At the PET-OMat-S (machine-learned potential) level, RuPtGeSi (space group P21) (remark: without LO-TO splitting) shows a highest zone-center phonon of 325 cm⁻¹. According to EAM (force field), the CuAl2-type Ta<sub>2</sub>Ni(101) surface (space group I4/mcm, #140) (3.8 Å film) has a surface energy of 2.3 J/m².